crystal; space group; case; method; remark; result
Ni_4/MgO(100) (clean surface); -; unreacted with the surface; r²SCAN+rVV10; this method missed its lab check; energy of the heaped or upright form less the flat-lying form -0.41 eV
Si (silicon); -; substitutional Zn atom, charge 0, spin 1, about C3v symmetry, nucleus: Si with 3 Si at 2.33 to 2.35 Å and 1 Zn at 2.45 Å, 2.45 Å from the atom with the most spin, mean of 3 alike; PBEsol on HSE06 geometries; "the ground state is unsure; sensitive to the k-mesh"; net spin on the atom (in its Voronoi cell) 0.161 electrons
antipolar Pbca HfO2 (100) slab in vacuum (12 cation layers); -; indexed on a 10.0 × 5.2 × 5.0 Å cell, bare; one-shot HSE06 on r²SCAN+rVV10 orbitals and geometries; "this method missed its lab check; the k-mesh can miss a band edge"; ionisation energy (from the bulk band edge, mean of both faces) 8.69 eV
the reaction SiH2I* → SiH2* + I* on Si-terminated C49-TiSi2(021) (axes a < c < b); -; -; r²SCAN+rVV10//rev-vdW-DF2; the same calculation in rev-vdW-DF2 missed its lab check; activation barrier from the adsorbed reactant 0.40 eV
O vacancy near the Si(001)/SiO2 boundary (model no. 3); -; 5.6 Å into the amorphous SiO2 from interface 1, at a site bonded to 2 Si; TASK; "one site in one model; one charge is only metastable; not converged with the cell's size; the same calculation in HSE06 missed its lab check"; "transition level above valence band of Si (+2/+1) -0.50 eV; transition level above valence band of Si (+1/0) -2.72 eV"
H3PO4-promoted aqueous-phase hydrolysis of the Si-N linkage in the Si(OH)3-NHCH3 cluster representing SiCN; -; 3 further explicit waters, etchant at 1 mol/L, associative path; ωB97M-V/SMD//B3LYP-D4; this method missed its lab check; "Gibbs energy of the reactant complex relative to the separated reactants (25 °C) -14.0 kJ/mol; Gibbs energy of the first transition state relative to the separated reactants (Si-O forms, 25 °C) 0.3 kJ/mol; Gibbs energy of the first intermediate relative to the separated reactants (adduct, 25 °C) -13.4 kJ/mol; Gibbs energy of the second intermediate relative to the separated reactants (adduct, 25 °C) -17.7 kJ/mol; Gibbs energy of the third transition state relative to the separated reactants (Si-N breaks, 25 °C) 0.5 kJ/mol; Gibbs energy of the product complex relative to the separated reactants (25 °C) -82.5 kJ/mol"
the transition state of the gas-phase insertion Zn(CH3)2 + SiF2 → Zn(SiF2CH3)(CH3); -; singlet path; ωB97X-D3(BJ); -; "Zn-C distance (breaking bond) 2.10 Å; Zn-C Mayer bond order (breaking bond) 0.61; Zn-Si distance (forming bond) 2.37 Å; Zn-Si Mayer bond order (forming bond) 0.71; Si-C distance (forming bond) 2.38 Å; Si-C Mayer bond order (forming bond) 0.49"
cubic CoSi2 (cobalt disilicide); Fm-3m; Li diffusing by the vacancy mechanism, on Si's site, paired with a vacancy of Si; PBEsol on r²SCAN geometries; not checked against measurements; solute-vacancy binding energy (positive if they attract) 0.12 eV